Computed values

According to the study of adsorption in HSE06+D4 (starting from r2SCAN's structures), the (101) surface of Y2Ir3Si5 [Ibam] has an energy of adsorption of CO from the D4-corrected HSE06 hybrid functional of -1.951 eV.